Al substituting for Si (next to 4 Hf, 4 Nb and 1 Zr) in tetragonal HfZrNb2Si2 (I4mm) (on 1 of 10 sublattice sites) was studied in HSE06, where its N(E) within ~0.4 eV of EF equals 0.433 states/eV per atom.
Within r2SCAN, the (110) face of cubic IrRhZnSi (F-43m) (d_slab = 8.4 Å) is found to have a N(E) within ~0.2 eV of EF of 0.443 states/eV per atom.
Within r2SCAN+SOC, the (111) face of cubic Tl2PtCl6 (Fm-3m) (d_slab = 22.4 Å) is found to have a surface energy of 0.09 J m⁻².
The (010) face of orthorhombic Cd4ZnSe2Te3 (Imm2) (d_slab = 4.4 Å) was studied in r2SCAN+SOC (remark: doubtful: it includes the strain energy of another functional's geometry), where its surface energy equals 0.26 J m⁻².
Within HSE06, Si substituting for Sb in La3Sb (Pm-3m) (1 in 8) is found to have a N(E) within ~0.4 eV of EF of 0.956 states/eV per atom.
monoclinic Mg2Cd2Zn4Te3Se5 (Pm) was studied in HSE06, where its ρ equals 4.926 g/cm^3, its average nearest-neighbor distance ⟨dNN⟩ equals 2.564 Å, its unit-cell edge length a equals 7.381 Å, its unit-cell edge length b equals 4.270 Å, its c lattice constant equals 14.26 Å and its lattice angle β of the conventional cell equals 100.1 °.
Within PBEsol, the (100) face of tetragonal YScSi (I4/mmm) (d_slab = 6.3 Å) is found to have a WF of 3.36 eV.
Ag12Al5Ga (P-62m) was studied in PET-OMat-S (machine-learned potential), where its Debye temperature (elastic) equals 263.3 K.
Within r2SCAN, the (100) face of orthorhombic InAl4P2As3 (Imm2) (d_slab = 6.0 Å) is found to have a VBM depth below vacuum of 5.32 eV.
hexagonal ZrSe2 (P63mc) was studied in HSE06+D3, where its cell volume per atom equals 26.3 Å³/atom.
A neutral Ga vacancy (site 3 of 3) in Ga3Al2As4Sb (Cm) (30-atom cell, from the pure elements) was studied in r2SCAN+D4 (remark: doubtful: it includes the strain energy of another functional's geometry), where its formation enthalpy equals 3.02 eV.
A neutral Al-on-As antisite (site 1 of 5) in Ga5Al2As5Sb2 (P1) (28-atom cell, from the pure elements) was studied in PET-MAD-S 1.6 (machine-learned potential), where its formation enthalpy equals 2.36 eV.